DFT results

## pristine Si(100) with tilted dimers in a p(2×2) arrangement, reaction SnCl4 → SnCl3* + Cl*, surface cell area 1.18 nm²
r2SCAN+rVV10 results
Sn–Si bond length of the newly formed bond in the product: 2.72 Å
Cl–Si bond length of the newly formed bond in the product: 2.08 Å